First-principles data

| Compound | Symmetry | Theory | Remark | Energy of mixing from AlN and AlSb in the P63mc structure [meV/atom] |
|---|---|---|---|---|
| monoclinic Al4Sb3N | Cm | r2SCAN | doubtful: the cell and its end members may not have kept one structure | 429.5 |